Calculated properties

RPBE on rescaled r2SCAN geometries predicts that a freestanding 1.16-nm-thick (100)-oriented thin film of Ta in Im-3m (7-layer slab at 300 K, current in the [001] direction) (remark: not checked against measurements) has a Sharvin conductance per unit width with EF shifted by -0.2 eV of 18.1 G₀/nm, a Sharvin conductance per unit width with EF shifted by -0.1 eV of 16.8 G₀/nm, a Sharvin conductance per unit width with EF shifted by +0.1 eV of 13.4 G₀/nm and a Sharvin conductance per unit width with EF shifted by +0.2 eV of 12.0 G₀/nm.
r2SCAN-D4//ωB97X-D3(BJ) gives gaseous VCl3(SMe) (name: trichloro(methanethiolato)vanadium) (remark: not checked against measurements) an IE_v of 8.37 eV, an adiabatic ionisation energy of 8.30 eV, a VEA of 2.52 eV, an electron affinity (adiabatic) of 3.00 eV and an E(neutral) − E(anion) at the anion's equilibrium geometry of 3.28 eV.
transition-state theory on RPBE//r2SCAN+rVV10 gives the etch step (*Si)GeH(OH)2 + HF(g) + H2O(g) → *SiH + GeHF(OH)2(g) + H2O(g) (HF breaking the last Ge-Si back bond, with H2O as the proton's relay) on Si(111) with a single hydrogen atom chemisorbed on each first-layer silicon atom (A_cell = 1.15 nm²) (remark: r2SCAN+rVV10 missed its lab check on barriers) a log10 of the elementary-step rate constant in s⁻¹ from the adsorbed state at T = 25 °C of -19.7, a log10 of the elementary-step rate constant in s⁻¹ from the adsorbed state at T = 250 °C of -5.7 and a log10 of the elementary-step rate constant in s⁻¹ from the adsorbed state at T = 600 °C of 1.7.
PBE0-D3(BJ)//ωB97X-D3(BJ) predicts that the gas-phase dissociative ionization e⁻ + 4-NCC6H4NH2 → C7H4N⁺ (SMILES N#Cc1cc[c]cc1) + NH2 + 2 e⁻ (parent molecule: 4-aminobenzonitrile) has a thermodynamic threshold energy at 0 K of 13.43 eV.
r²SCAN predicts that antipolar orthorhombic (Pbca) HfO2 with Al on 6.25% of the cation sites and compensating vacancies on 1.56% of the O sites, with the dopants filling adjacent cation planes in turn, normal to the polar phase's b axis (Hf30Al2O63 cell at its equilibrium lattice parameters) (remark: not checked against measurements) has a min(apc, bpc, cpc) of 4.999 Å, an intermediate pseudo-cubic cell parameter of 5.035 Å and a longest pseudocubic lattice parameter of 5.202 Å.
transition-state theory on CCSD(T)//PBE0-D3(BJ) predicts that the gas-phase reaction Y(iPr)3 → YH(iPr)2 + propene (remark: not checked against measurements; the saddle lies below the separated products) has a lg(k∞/s⁻¹) at T = 200 °C of 5.9, a lg(k∞/s⁻¹) at T = 300 °C of 7.1 and a lg(k∞/s⁻¹) at T = 400 °C of 8.0.
r²SCAN predicts that an extra La atom in hydrogenated amorphous silicon, with 10% H (charge +1, mean over cells) (remark: not checked against measurements; a learned potential made the glass; a saddle is unconfirmed; a lower path may be missing; may be too low, as a lower state was found) has a migration barrier over 10 Å from the lowest-energy site of 2.83 eV.
LAK on r2SCAN geometries predicts that an O atom (bonded to 1 In, 2 Ga and 1 Zn; 3.63 Å from the defect) at an O vacancy (charge 0; the missing O was bonded to 1 In, 1 Ga and 2 Zn; nearest metals Ga at 1.8 Å, In at 2.3 Å, Zn at 2.5 Å, Zn at 2.5 Å and Zn at 3.2 Å) in amorphous InGaZnO4 (remark: such values missed their lab check; a learned potential made the glass) has a NQCC C_Q for ¹⁷O of -1.13 MHz.
scalar-relativistic r2SCAN predicts that the isolated neutral Cr–Zr diatomic system (lowest electronic state found, interaction energy divided by the bare nuclear Coulomb repulsion) (remark: not checked against measurements; r2SCAN's free Zr atom has a configuration that isn't the lowest in CCSD(T)) has a screening function at r = 0.9 Å of 0.0112, a screening function at r = 1 Å of 0.00729, a screening function at r = 1.1 Å of 0.00474, a screening function at r = 1.2 Å of 0.00303, a screening function at r = 1.3 Å of 0.00185 and a screening function at r = 1.4 Å of 0.00107.
HSE gives a vanadium-on-Y substitution in cubic Y2O3 (Wyckoff position 24d, coordinated by 6 O at an average distance of 2.28 Å) (remark: less sure for a partly filled d or f shell; the host's gap may be too narrow; this method missed its lab check) a transition level ε(2+/+) measured from the VBM of 2.00 eV, a transition level ε(2+/+) measured down from the CBM of 3.65 eV, a transition level ε(+/0) measured from the VBM of 2.65 eV, a transition level ε(+/0) measured down from the CBM of 3.00 eV, a transition level ε(0/-) measured from the VBM of 4.29 eV and a transition level ε(0/-) measured down from the CBM of 1.37 eV.
r2SCAN+rVV10 predicts that MeNH2 adsorbed on α-cristobalite SiO2(101) with 2.4 OSiMe3 and 2.4 OH per nm² (undissociated, 0.61 molecules/nm²) (remark: distant slab atoms move, so it may depend on the cell's size; one of several forms of this termination) has a net charge of the adsorbed species by Bader partitioning of 0.07 e and an adsorbate-induced shift of the vacuum level of -0.22 eV.
HSE predicts that F on O's site in amorphous In-Ga-Zn oxide (In:Ga:Zn = 1:3:6) (at an O site originally bonded to Ga at 1.93 Å, Zn at 1.96 Å, Zn at 1.99 Å, Zn at 2.05 Å, Fermi level at the conduction band minimum, against ½F2 and ½O2) (remark: a learned potential made the glass; not checked against measurements; one site in one model) has a charged-state formation energy (q = +1) of -0.48 eV and a charged-state formation energy (q = -1) of 1.18 eV.
r2SCAN+rVV10 gives the reaction Si-O + HF → Si-F + H-O of one molecule with one Si-O bond in methylated silica glass (SiCOH) with three Si atoms for every two methyl groups (simulation cell Si27C18O45H54) (pre-reactive complex for attack on Si with 3 O and 1 C neighbours, at one 1.63 Å bond chosen for a low-lying transition state, the departing O joined to 2 Si at 134° to the bond) (remark: the glass is a bond-switching model) a leaving-group distance d(Si–O_lg) at the attacked Si of 1.63 Å, a Si···F separation of the attacked centre and the guest molecule's F of 3.74 Å, a distance between the attacking molecule's fluorine and the transferring hydrogen of 0.96 Å and a distance between the leaving-group oxygen and the transferring hydrogen of 3.51 Å.
ωB97M-V without VV10//ωB97X-D3(BJ) predicts that gaseous TaOI (name: iodooxotantalum) (remark: not checked against measurements; a ground state's spin is unsure) has a mean static electronic polarizability volume α′ of 14.0 Å³.
HSE06 ΔSCF on r2SCAN geometries gives an O atom (of a hydroxyl; neighbours Zn at 2.03 Å (which has 5 O), In at 2.15 Å (5 O), In at 2.30 Å (6 O); H at 0.966 Å; 0.97 Å from the defect) at an O vacancy holding two H (charge +2; as one H on metal and a hydroxyl; the missing O was bonded to 4 In and 1 Zn; nearest metals Zn at 2.0 Å, In at 2.3 Å, In at 2.6 Å, In at 2.7 Å and In at 2.8 Å) in amorphous indium zinc oxide with an atomic In:Zn ratio of 5:1 (remark: a learned potential made the glass; without the cell's charged background, about 0.2 eV higher per unit of positive charge) an O 1s BE shift vs. mean O BE of the defect-free film of 1.82 eV.
r²SCAN gives a freestanding [2-1-10]-oriented nanowire, 0.75 nm in diameter, of TaN in P-6m2 (12 atoms per unit cell, composition Ta6N6, T = 300 K, transport along the wire axis) (remark: not checked against measurements; magnetic here, unlike the bulk, perhaps spuriously; functionals differ widely on its moments) a ballistic conductance Gb with EF shifted by -0.2 eV of 2.23 G₀, a ballistic conductance Gb with EF shifted by -0.1 eV of 2.64 G₀, a ballistic conductance Gb with EF shifted by +0.1 eV of 3.61 G₀ and a ballistic conductance Gb with EF shifted by +0.2 eV of 3.60 G₀.